Q: What does HSE give for Co2MoW3 (Fmm2) (in the unit cell of Nb3MoCo2)?
A: The calculated E_gap is 0.00 eV.

Q: What does r²SCAN give for F5HfIn (Imm2)?
A: The calculated E_gap is 4.03 eV.

Q: What does PET-OMAD-S (machine-learned potential) give for MoWO6 (Pma2) (remark: doubtful: the cell and its end members may not have kept one structure)?
A: The mixing enthalpy with respect to Pbcm WO3 and Pbcm MoO3 is 3.353 meV/atom.

Task: estimate the vdW-DF2 result for C3Si2W (Imm2) (+1.5% [001] uniaxial strain) (remark: without LO-TO splitting).
Answer: highest Γ-point phonon frequency 703 cm^-1

Q: What does HSE give for GeSi7W4 (Pmm2)?
A: The density of states within about 0.4 eV of the Fermi energy is 0.072 states/eV per atom.

Q: What does GGA-PBEsol give for CaSi2SrZn2 (P-3m1)?
A: The lowest optical phonon frequency at Γ (imaginary shown as negative) is 94.63 cm^-1.

Q: What does GGA-PBEsol give for FeMgO4 (Pnc2)?
A: The volume is 9.8 Å³ per atom.

Q: What does r²SCAN give for AgS2Y (I41/amd) (remark: without LO-TO splitting)?
A: The highest Γ-point phonon frequency is 295 cm^-1.

Q: What does r2SCANh give for Sr2AuO2Br (R-3m)?
A: The calculated lowest direct band-gap energy E_dir is 3.679 eV.

Q: What does vdW-DF give for Br4O4Sc3V (Fmm2) (P = 1.5 GPa)?
A: The maximum site-projected spin moment is 1.870 Bohr magnetons.

Q: What does r²SCAN give for Fe6Sc2Ta3Ti (I4mm)?
A: The volume is 14.2 Å³ per atom.

Task: estimate the GFN1-xTB (tight binding) result for Al2GaInP4 (P-42m) (+0.8% [001] uniaxial strain) (remark: without LO-TO splitting).
Answer: highest Γ-point phonon frequency 369 cm^-1

Q: What does MACE-MPA-0 (machine-learned potential) give for CuPS3 (P42/mnm) (P = 8 GPa)?
A: The volume is 17.4 Å³ per atom.

Task: estimate the GGA-PBEsol result for Ca2GaO6Pt (R-3).
Answer: density of states within about 0.2 eV of the Fermi energy 0.500 states/eV per atom

Task: estimate the GGA-PBEsol result for calcite-type magnesium carbonate.
Answer: calculated lowest direct band-gap energy E_dir 5.582 eV

Q: What does HSE03 give for AlBaCuZn (R3m)?
A: The lowest optical phonon frequency at Γ (imaginary shown as negative) is 59.66 cm^-1.

Q: What does DFT-LDA give for Cd3Hg2S2Te3 (Imm2)?
A: The volume is 29.5 Å³ per atom.

Task: estimate the DFT-LDA result for Cl4HgTi2 (C2/m) (P = 2 GPa).
Answer: volume 20.8 Å³ per atom

Task: estimate the HISS result for Rb3WO3F3 (R3) (+3% shear strain between [1-100] and [11-20]).
Answer: calculated lowest direct band-gap energy E_dir 6.937 eV

Q: What does DFT-LDA give for InGaGe2O7 (Imma) (remark: doubtful: the cell and its end members may not have kept one structure)?
A: The mixing enthalpy with respect to Fd-3m In2Ge2O7 and Fd-3m Ga2Ge2O7 is -4.854 meV/atom.

Task: estimate the PET-OMAD-S (machine-learned potential) result for AgHf2Mo (Fm-3m) (remark: without LO-TO splitting).
Answer: highest Γ-point phonon frequency 167 cm^-1

Q: What does rev-vdW-DF2 give for PtS2Se2Sn (P-3m1)?
A: The C33 is 29.20 GPa, the C44 is 15.26 GPa and the Poisson's ratio from the Hill-averaged bulk and shear moduli is 0.272.

Q: What does optB86b-vdW give for Fr2AgGaF6 (Fm-3m)?
A: The ΔEf is -2.53 eV/atom.

Task: estimate the PET-OMat-S (machine-learned potential) result for Ge4SiSn3 (Cm) (-3% [001] uniaxial strain) (remark: without LO-TO splitting).
Answer: highest Γ-point phonon frequency 326 cm^-1